Simulation summary

PdV in P4/mmm by DFT (PBEsol) (remark: without LO-TO splitting) -> maximum zone-center phonon frequency (no LO-TO splitting) 241 cm-1
ZnPbCd2STe3 in Amm2, same cell size and shape as Cd2HgZnSTe3 by r2SCAN meta-GGA (remark: without LO-TO splitting) -> maximum zone-center phonon frequency (no LO-TO splitting) 250 cm-1
Sc3CaN in Pm-3m by r2SCAN meta-GGA (remark: without LO-TO splitting) -> maximum zone-center phonon frequency (no LO-TO splitting) 299 cm-1
YInNa2IBr5 in P1 by DFT (PBEsol) (remark: without LO-TO splitting) -> maximum zone-center phonon frequency (no LO-TO splitting) 184 cm-1
orthorhombic LaScO3 in Pnma by r2SCAN meta-GGA (remark: without LO-TO splitting) -> maximum zone-center phonon frequency (no LO-TO splitting) 669 cm-1
GaCdCuS3 in Cm, +3% (001) biaxial strain, out-of-plane dimension fixed by PET-OMAD-S (machine-learned potential) (remark: without LO-TO splitting) -> maximum zone-center phonon frequency (no LO-TO splitting) 339 cm-1
ordered AlP0.25As0.75 in R3m by r2SCAN meta-GGA (remark: without LO-TO splitting) -> maximum zone-center phonon frequency (no LO-TO splitting) 442 cm-1
open-framework Si (Si24), [010] axis strained uniaxially by -0.8% by SevenNet-l3i5 (machine-learned potential) (remark: without LO-TO splitting) -> maximum zone-center phonon frequency (no LO-TO splitting) 452 cm-1; vs experiment: unstrained Si (diamond, Fd-3m): highest zone-centre phonon 520.2 cm⁻¹ (single crystal, 298 K, Raman scattering)
Y3CuAl3Sn2 in P-62m by MACE-MPA-0 (machine-learned potential) (remark: without LO-TO splitting) -> maximum zone-center phonon frequency (no LO-TO splitting) 263 cm-1
BaIr2Ru in R3m by r2SCAN meta-GGA (remark: without LO-TO splitting) -> maximum zone-center phonon frequency (no LO-TO splitting) 180 cm-1
InGaPSb in P3m1, +6.75% shear strain between [0001] and [1-100] by DFT (PBEsol) (remark: without LO-TO splitting) -> maximum zone-center phonon frequency (no LO-TO splitting) 326 cm-1
ordered TiPdNiIn0.5Al0.5 in P-4m2 by PET-OMat-S (machine-learned potential) (remark: without LO-TO splitting) -> maximum zone-center phonon frequency (no LO-TO splitting) 293 cm-1
Li2KF3 in I4/mmm by r2SCAN meta-GGA (remark: without LO-TO splitting) -> maximum zone-center phonon frequency (no LO-TO splitting) 506 cm-1
CrTaC in P3m1, (11-20)-plane biaxial strain: +1.5% by r2SCAN meta-GGA (remark: without LO-TO splitting) -> maximum zone-center phonon frequency (no LO-TO splitting) 657 cm-1
PtSnS2Se2 in P-3m1, (0001)-plane biaxial strain: -2% by rev-vdW-DF2 (remark: without LO-TO splitting) -> maximum zone-center phonon frequency (no LO-TO splitting) 328 cm-1
SnAu2Ba2 in Immm, (100)-plane biaxial strain: -1.5% by r2SCAN meta-GGA (remark: without LO-TO splitting) -> maximum zone-center phonon frequency (no LO-TO splitting) 110 cm-1
ThSe2Cl2 in C2/m, (001)-plane biaxial strain: +3% by rVV10 (remark: without LO-TO splitting) -> maximum zone-center phonon frequency (no LO-TO splitting) 263 cm-1
TiScP2 in R-3m, at 15 gigapascals by r2SCAN meta-GGA (remark: without LO-TO splitting) -> maximum zone-center phonon frequency (no LO-TO splitting) 430 cm-1
Ti3N in P6322 by MACE-MPA-0 (machine-learned potential) (remark: without LO-TO splitting) -> maximum zone-center phonon frequency (no LO-TO splitting) 517 cm-1
AlAgS2 in R-3m, [1-100] axis strained uniaxially by -3.6% by r2SCAN meta-GGA (remark: without LO-TO splitting) -> maximum zone-center phonon frequency (no LO-TO splitting) 472 cm-1
Cr2NbC2 in R-3m, uniaxial [1-100] strain of +1.5%, laterally clamped by SevenNet-l3i5 (machine-learned potential) (remark: without LO-TO splitting) -> maximum zone-center phonon frequency (no LO-TO splitting) 676 cm-1
Cd5S4Se in Cm by Stillinger-Weber (force field) (remark: without LO-TO splitting) -> maximum zone-center phonon frequency (no LO-TO splitting) 378 cm-1
CSi3 in R3m by DFT (PBEsol) (remark: without LO-TO splitting) -> maximum zone-center phonon frequency (no LO-TO splitting) 759 cm-1
SnMgPb2Te4 in R3m, (11-20)-plane biaxial strain: -1% by r2SCAN meta-GGA (remark: without LO-TO splitting) -> maximum zone-center phonon frequency (no LO-TO splitting) 202 cm-1
Cd2Sb2O7 in C2/m by DFT (PBEsol) (remark: without LO-TO splitting) -> maximum zone-center phonon frequency (no LO-TO splitting) 822 cm-1
Sc2SbAsO6 in R3m by r²SCAN+D3(BJ) (remark: without LO-TO splitting) -> maximum zone-center phonon frequency (no LO-TO splitting) 770 cm-1
ScYRb2S4 in P2/m by DFT (PBEsol) (remark: without LO-TO splitting) -> maximum zone-center phonon frequency (no LO-TO splitting) 294 cm-1
ordered AgAlTe0.5Se1.5 in C2 by DFT (PBEsol) (remark: without LO-TO splitting) -> maximum zone-center phonon frequency (no LO-TO splitting) 348 cm-1
MnTi3 in Immm, at 6 gigapascals by DFT (PBEsol) (remark: without LO-TO splitting) -> maximum zone-center phonon frequency (no LO-TO splitting) 290 cm-1
AlNiSb in F-43m by optPBE-vdW (remark: without LO-TO splitting) -> maximum zone-center phonon frequency (no LO-TO splitting) 222 cm-1
ordered In0.5Al0.5P0.5Sb0.5 in Pmm2 by B3LYP (remark: without LO-TO splitting) -> maximum zone-center phonon frequency (no LO-TO splitting) 379 cm-1
Al3W3Nb2TaTi3 in Imm2 by DFT (PBEsol) (remark: without LO-TO splitting) -> maximum zone-center phonon frequency (no LO-TO splitting) 342 cm-1